formula	symmetry	case	method	energy of formation [eV per atom]
low-temperature tetragonal La2CoO4	-	-	r²SCAN+U	-3.03
orthorhombic TiSn3O8	No. 71	-	HSE06+D3	-2.12
HgMo6Se8	R-3	-	DFT (r2SCAN)	-0.55
rhombohedral Ba8La15GaO32	No. 166	spin polarisation off	hybrid DFT (HSE06)	-3.16
Ba4Ge2Te5Se3	P1	-	r²SCAN+rVV10	-1.39
triclinic YMnW2O8	No. 2	-	r²SCAN+U	-2.59
triclinic Ba18Sr35MgO54	No. 1	-	DFT (r2SCAN)	-2.87
rhombohedral InSbSe2	No. 166	-	r²SCAN+rVV10	-0.32
rhombohedral KTmO2	No. 166	-	DFT (r2SCAN)	-3.10
VRuP2	Pmc21	-	DFT (r2SCAN)	-0.73
rhombohedral Bi3SbTe6	No. 166	-	r²SCAN+D4	-0.24
orthorhombic Cs2Mg3SnP4	No. 72	-	r²SCAN+rVV10	-0.71
Cs5AuBi2	R-3m	-	DFT (r2SCAN)	-0.55
tetragonal NbW4Si10	No. 139	-	DFT-PBEsol	-0.47
trigonal FeAs2O6	No. 162	-	hybrid DFT (HSE06)	-1.36
Cu2CdIn2Se5	Cm	-	r²SCAN+rVV10	-0.56